Calculated properties

MnNBr (space group Cmmm), at 6 GPa; r2SCAN; density of states within about 0.2 eV of the Fermi energy 0.239 states/eV per atom; spin polarization near EF 95.25 %; maximum atom-resolved spin moment 3.213 μB
HfTaSiGe (space group Pmmm); PBEsol; density of states within about 0.2 eV of the Fermi energy 0.418 states/eV per atom
ordered TiGa0.5Al0.5 (space group Pmmm), +2% biaxial strain in the (001) plane; LDA; density of states within about 0.2 eV of the Fermi energy 0.873 states/eV per atom
PdNi2 (space group Immm); WC; density of states within about 0.2 eV of the Fermi energy 1.595 states/eV per atom; average band velocity magnitude at EF 2.508 10⁵ m/s; spin polarization near EF -80.34 %; maximum atom-resolved spin moment 0.733 μB
MoFe2Al (space group Fm-3m); PBE (remark: not the ground state); density of states within about 0.2 eV of the Fermi energy 0.898 states/eV per atom; average band velocity magnitude at EF 1.792 10⁵ m/s; spin polarization near EF 85.04 %; arithmetic mean of the Voigt and Reuss shear moduli 62.11 GPa; Hill-averaged Young's modulus 170.7 GPa; single-crystal elastic constant C11 258.1 GPa
LaPt2GeSi (space group Pmm2), +4.5% biaxial strain in the (100) plane, other dimensions held; PBE; density of states within about 0.2 eV of the Fermi energy 0.577 states/eV per atom; E_strain 65.37 meV atom⁻¹; direction-averaged in-plane stress σip (positive for tension) 10.48 GPa
VO2 (vanadium dioxide) (space group I4_1/amd); PBEsol; density of states within about 0.2 eV of the Fermi energy 0.626 states/eV per atom; spin polarization near EF 94.71 %
InAlNSb (space group P3m1), -1% uniaxial strain along [0001]; PBE; density of states within about 0.2 eV of the Fermi energy 0.210 states/eV per atom; E_strain 0.696 meV atom⁻¹; applied uniaxial stress (σ > 0 for tension) -1.102 GPa
Ba2FeNbO6 (BFN) (space group P4/mmm), +3.6% uniaxial strain along [001]; PBEsol (remark: not the ground state); density of states within about 0.2 eV of the Fermi energy 0.241 states/eV per atom; spin polarization near EF -47.82 %; maximum atom-resolved spin moment 3.093 μB; E_strain 6.305 meV atom⁻¹; applied uniaxial stress (σ > 0 for tension) 4.089 GPa
Nb4CN3 (space group Cmmm), +2.25% shear strain between [001] and [010]; PBEsol; density of states within about 0.2 eV of the Fermi energy 0.401 states/eV per atom; E_strain 2.217 meV atom⁻¹; shearing stress (τ) 2.934 GPa
TaVN2 (space group P-6m2), -2% biaxial strain in the (0001) plane; PBEsol; density of states within about 0.2 eV of the Fermi energy 0.070 states/eV per atom; E_strain 20.18 meV atom⁻¹; direction-averaged in-plane stress σip (positive for tension) -17.18 GPa
Co3Cu2 (space group P-3m1), +3.6% uniaxial strain along [0001]; r2SCAN; density of states within about 0.2 eV of the Fermi energy 0.536 states/eV per atom; spin polarization near EF -49.28 %; maximum atom-resolved spin moment 1.814 μB
Ga4As3Bi (space group Pmm2), +1.5% biaxial strain in the (001) plane, other dimensions held; PBE+D3(BJ); density of states within about 0.2 eV of the Fermi energy 0.017 states/eV per atom
TaNbCo3Cu3 (space group P-6m2), +2.4% biaxial strain in the (11-20) plane; r2SCAN+rVV10+SOC; density of states within about 0.2 eV of the Fermi energy 0.758 states/eV per atom
Ti4Al2CN (space group P-3m1), -1.5% uniaxial strain along [1-100], other dimensions held; PBEsol; density of states within about 0.2 eV of the Fermi energy 0.446 states/eV per atom; E_strain 3.011 meV atom⁻¹; applied uniaxial stress (σ > 0 for tension) -4.835 GPa
Li2InAs (space group P6_3/mmc), at 2 GPa; PBEsol; density of states within about 0.2 eV of the Fermi energy 0.402 states/eV per atom
TaAg (space group P4/nmm); LAK; density of states within about 0.2 eV of the Fermi energy 0.793 states/eV per atom; average band velocity magnitude at EF 4.267 10⁵ m/s
CuZnBiS4 (space group I-4), at 0.5 GPa; r2SCAN (remark: doubtful); density of states within about 0.2 eV of the Fermi energy 0.225 states/eV per atom
Si4C3Ge (space group P-4m2); rSCAN; density of states within about 0.2 eV of the Fermi energy 0.159 states/eV per atom
fluorite-type PtSn2 (space group Fm-3m), on the lattice of PtIn2; PBEsol; density of states within about 0.2 eV of the Fermi energy 0.331 states/eV per atom; average band velocity magnitude at EF 8.792 10⁵ m/s
MoSi2-type Au2Al (space group I4/mmm); LAK; density of states within about 0.2 eV of the Fermi energy 0.217 states/eV per atom; average band velocity magnitude at EF 12.62 10⁵ m/s
ZrN (zirconium mononitride) (space group P6_3/mmc); LDA; density of states within about 0.2 eV of the Fermi energy 0.256 states/eV per atom
PtNiAl (space group P3m1); r2SCAN+rVV10; density of states within about 0.2 eV of the Fermi energy 0.621 states/eV per atom; average band velocity magnitude at EF 4.762 10⁵ m/s
Fe2Co3Pt (space group Cmmm), -3% uniaxial strain along [001], other dimensions held; PBEsol; density of states within about 0.2 eV of the Fermi energy 0.829 states/eV per atom; spin polarization near EF -62.28 %; maximum atom-resolved spin moment 2.723 μB; E_strain 12.63 meV atom⁻¹; applied uniaxial stress (σ > 0 for tension) -10.64 GPa
InN (indium(III) nitride) (space group P-6m2), at 3 GPa; r2SCAN; density of states within about 0.2 eV of the Fermi energy 0.070 states/eV per atom; H − HWZ 530.4 meV atom⁻¹
wilkmanite (Ni3Se4) (space group C2/m), +3% biaxial strain in the (010) plane; BLYP; density of states within about 0.2 eV of the Fermi energy 0.752 states/eV per atom; E_strain 9.925 meV atom⁻¹; direction-averaged in-plane stress σip (positive for tension) 2.451 GPa
AuBiTeSe (space group R3m); PBEsol; density of states within about 0.2 eV of the Fermi energy 0.316 states/eV per atom; average band velocity magnitude at EF 7.741 10⁵ m/s
V8CN (space group P4/mmm); r2SCAN; density of states within about 0.2 eV of the Fermi energy 1.198 states/eV per atom
L11 PtCu (space group R-3m), at 12 GPa; PBE; density of states within about 0.2 eV of the Fermi energy 0.413 states/eV per atom; average band velocity magnitude at EF 7.626 10⁵ m/s; enthalpy difference with respect to the CsCl-type structure -58.70 meV atom⁻¹
4H-elemental silver (space group P6_3/mmc), +2.4% biaxial strain in the (0001) plane; PBEsol; density of states within about 0.2 eV of the Fermi energy 0.275 states/eV per atom; average band velocity magnitude at EF 13.36 10⁵ m/s; direction-averaged in-plane stress σip (positive for tension) 4.265 GPa
MgSnN2 (magnesium tin nitride) (space group R-3m); revTPSS; density of states within about 0.2 eV of the Fermi energy 0.313 states/eV per atom; average band velocity magnitude at EF 2.805 10⁵ m/s
Ni2GeSi (space group Pmc21), +3% biaxial strain in the (001) plane, other dimensions held; PBEsol; density of states within about 0.2 eV of the Fermi energy 0.313 states/eV per atom